H1 O2 Sc1 Sr1 in P4/mbm, tetragonal
functional: DFT (r2SCAN)
atomic volume: 13 Å³ per atom

Al3 Ca1 Mg1 Ni1 in Cmcm, orthorhombic
functional: DFT (r2SCAN)
electrical resistivity due to phonon scattering at 300 K in the direction of highest conductivity, calculated with r²SCAN: 7.75 μΩ cm
resistivity anisotropy ρ_max/ρ_min (r2SCAN): 2.98
Ziman resistivity ρ_e-ph at T = 77 K: 1.59 μΩ cm
temperature coefficient of the phonon-limited resistivity at 300 K in r2SCAN: 0.382 % per K
r2SCAN Drude scattering time τ at 300 K: 17.5 fs
plasma energy ħω_p (r2SCAN): 4.55 eV

LiGe2 in Cmcm
functional: DFT (r2SCAN)
width of the hyperbolic energy window: 0.00 eV
chroma C*: 1
CIELAB L*: 86
colour coordinate a*: 0.00
colour coordinate b*: -1
minimum plasma frequency over polarization directions: 4.99 eV

BiCd2As3Cl4 in Pm
functional: r²SCAN+D4
remark: or more
m_h* along the heaviest direction: 50 m₀

rock-salt MgSe in Fm-3m
functional: DFT (r2SCAN)
D_calc: 4.18 g/cm3
energy relative to the most stable decomposition products: 11 meV/atom
cohesive energy: 3.58 eV atom⁻¹
measured: density 4.2 g/cm³ (rock salt); MgSe (phase not stated): cohesive energy 662 kJ/mol (heats of formation)

S2 Sn1 Ti1 in R-3m, rhombohedral
functional: DFT (r2SCAN)
theoretical band-gap energy: 0.0 eV

Al3 Cl1 Na4 O12 Si3 in P6_3, hexagonal
functional: DFT (r2SCAN)
static relative permittivity: 4
measured: Al3 Cl1 Na4 O12 Si3 (sodalite, P-43n): static permittivity 6.8

Sr4Cu4Cd in P-3m1
functional: r²SCAN, for the best-conducting or the mean polarisation
lowest plasmon energy ħω_p (highest-conductivity or averaged polarization): 7.74 eV